Simulation summary

According to HSE06, interstitial Al in rhombohedral Bi2Se3 (R-3m) has a distance from the Al atom to its nearest neighbour, Se (charge +3) of 2.34 Å.

According to HSE06 on r²SCAN geometries, an In atom (bonded to 6 O at 2.13 to 2.27 Å) in amorphous In2O3 (defect-free, quenched sample 5) (remark: such values missed their lab check, which had only other elements; a learned potential made the glass) has a quadrupole coupling C_Q of ¹¹⁵In of 158 MHz.

According to r²SCAN+rVV10, the reaction Si-H + HBr → Si-Br + H2 of one molecule with one Si-H bond in amorphous Si:H at 10 at.% H concentration (cell composition H12Si108) (at a representative 1.5 Å bond whose attacked Si binds 2 H and 2 Si and whose leaving H binds 1 Si) (remark: a learned potential made the glass; some cells of the glass have a lower form; the molecule splits at another bond first) has a zero-point correction to the reaction energy (from the free gas and the empty glass, with the by-product removed to the gas) of -0.07 eV.

At the BEEF-vdW on rev-vdW-DF2 geometries level, an ordered monolayer of the phosphonic acid C12H11O3P (R-PO(OH)2 → RPO3H* + ½ H2, R = biphenyl-4-yl) on bare Co(0001) (3.17 molecules per nm², 1 per cell) (remark: this kind of calculation missed its lab check; such changes were mostly too negative) shows a change in work function on coating of -1.43 eV.